According to r²SCAN+SOC, the (0 0 1) surface plane of TaNb11 intermetallic [Immm] (4.9 Å thick film) has an electron work function of 3.5 eV. At the r²SCAN+D4 level, the (10-10) surface plane of CaAg2In intermetallic [P63/mmc] (8.2 Å thick film) shows an electron work function of 3.4 eV. According to HSE06 hybrid DFT, the (110) surface of Ta3W5 [P4/mmm] (9.0 Å film) (remark: doubtful) has a density of states N(E) averaged over approximately EF ± 0.2 eV of 0.502 states/eV per atom. At the r²SCAN+SOC level, the (1 1 0) surface plane of Ir3ZnGa2 intermetallic [P4/mmm] (8.5 Å thick film) (remark: doubtful: it includes the strain energy of another functional's geometry) shows an E_surf of 1.8 J/m^2. According to DFT (PBEsol), the Ge4 Se1 Te3 (1 1 0) surface [P2/c] (10.4 Å thick film) (remark: doubtful: the cells may differ in a second way, such as a distortion that only some of them made, so their differences needn't come from the stated change) has a theoretical bandgap of 0.7 eV. According to r²SCANh, a neutral F interstitial in ScMoO4F [C2/m] (28-atom cell) has a theoretical max. energy gap near EF of 3.174 eV, a net spin magnetisation per cell of 1 μB and a maximum local spin moment of 0.237 μB. At the r2SCAN meta-GGA level, WB [C2/c] shows a cell parameter a of 3.163 Å, a length of lattice vector b of 8.455 Å and a length of lattice vector c of 3.095 Å. According to HSEsol, Hg3Zn2Se2Te3 [Cm] has a theoretical bandgap of 0.3 eV. According to r2SCAN meta-GGA, PtSnS (platinum tin sulfide) [Pca21] has an electron effective mass of 0.22 mₑ. At the r2SCAN meta-GGA level, the (110) surface of Ti4WRu3 [P4/mmm] (8.6 Å film) shows an E_surf of 2.8 J/m^2. At the DFT (PBEsol) level, the As2 Ga2 In3 Sb3 (1 0 0) surface [I-4m2] (6.6 Å thick film) shows an E_surf of 0.5 J/m^2. At the r2SCAN meta-GGA level, Ca1 S1 Se3 Sr1 [Aem2] shows an atomic volume of 25 Å³ per atom. According to DFT (PBEsol), Zr4Ag3 intermetallic [I4/mmm] has a lowest zone-centre optic mode frequency (negative when imaginary) of 77.49 cm-1. At the DFT (PBEsol) level, Fr3As [P63/mmc] (remark: doubtful: the average over energy may be far from the value at the Fermi level itself, and can even change the other way) shows a density of states N(E) averaged over approximately EF ± 0.4 eV of 0.676 states/eV per atom. At the HSE06 hybrid DFT level, PtBiSb (platinum bismuth antimonide) [P213] shows a density of states N(E) averaged over approximately EF ± 0.4 eV of 0.190 states/eV per atom. At the DFT-LDA level, Br1 Cl3 Ta1 [C2/m] (remark: doubtful: it relaxed to a cell whose proportions differ from the given one's by over 8%) shows a hole effective mass (harmonic mean over directions) of 6.872 mₑ, a Hill-averaged shear modulus GH of 14.16 GPa, an aggregate Young's modulus Y (VRH) of 37.25 GPa, a highest Gamma-point phonon wavenumber of the calculated cell of 378.5 cm-1 and a Voigt-Reuss-Hill Poisson ratio ν_VRH of 0.316. According to r²SCAN+SOC, TaWMo3 intermetallic [I4mm] has a density of states N(E) averaged over approximately EF ± 0.4 eV of 0.400 states/eV per atom. At the r2SCAN meta-GGA level, Ta substituting for Ca in CaV2O6 [C2/m] (25% Ta) (remark: doubtful: the cells may differ in a second way, such as a distortion that only some of them made, so their differences needn't come from the stated change) shows a theoretical max. energy gap near EF of 2.180 eV and a theoretical gap between the highest occupied and lowest unoccupied levels of 0.000 eV. At the DFT (PBEsol) level, FeCo4Ni3B4 (iron cobalt nickel boride) [Amm2] (remark: doubtful) shows a density of states N(E) averaged over approximately EF ± 0.4 eV of 0.889 states/eV per atom, a spin polarization P close to the Fermi level of -18.55 % and a maximum local spin moment of 1.968 μB. At the HISS+SOC level, the (1 1 0) surface plane of Ir2ZnAl intermetallic [Fm-3m] (12.7 Å thick film) shows an electron work function of 5.0 eV. According to PBEsol+D3(BJ), In3 P1 Si3 Te8 [P1] (two dopants in close proximity) has a theoretical max. energy gap near EF of 0.327 eV and a theoretical gap between the highest occupied and lowest unoccupied levels of 0.000 eV. According to HSE06 hybrid DFT, tin at the aluminum position in Al1 B2 N2 P1 [I-4m2] (11.1% Sn-doped) has a theoretical max. energy gap near EF of 1.712 eV and a theoretical gap between the highest occupied and lowest unoccupied levels of 0.000 eV. According to HSE06 hybrid DFT, Na3LiWO5 (sodium lithium tungsten oxide) [P-1] has a theoretical bandgap of 5.1 eV. At the DFT (PBEsol) level, antimony at the mercury position in Al1 Ga1 Hg1 S3 Se1 [P1] (1-in-5 replacement) shows a net spin magnetisation per cell of 1 μB and a maximum local spin moment of 0.259 μB. According to DFT (PBEsol), silicon at the gallium position in LaYPd5Ga2 intermetallic [P4/mmm] (1-in-8 replacement) has a substitution energy E_sub of -0.6 eV. At the optPBE-vdW level, Ni2Cu2In3 [Fmm2] shows a density of states N(E) averaged over approximately EF ± 0.4 eV of 0.401 states/eV per atom. At the HSE06+D3(BJ) level, Al4 Ga4 S1 Se7 [P3m1] shows a theoretical max. energy gap near EF of 1.782 eV and a theoretical gap between the highest occupied and lowest unoccupied levels of 1.782 eV. At the r2SCAN meta-GGA level, a neutral W vacancy in MnWO4 [Cmcm] (36-atom cell, from the pure elements) (remark: not the ground state) shows a defect formation enthalpy ΔHf of 9.7 eV. According to DFT (PBEsol), the (0 0 1) surface plane of YAuSi (yttrium gold silicide) [Pnma] (3.9 Å thick film) has an E_surf of 1.5 J/m^2. At the HISS level, ScPd2AgGa2 intermetallic [P-3m1] shows a theoretical bandgap of 0.0 eV. According to LAK, Ga3 P1 Sb2 [P3m1] has a density of states N(E) averaged over approximately EF ± 0.4 eV of 0.035 states/eV per atom. According to r²SCAN+SOC, ZrPt2Si2 [P4/nmm] has a density of states N(E) averaged over approximately EF ± 0.2 eV of 0.398 states/eV per atom.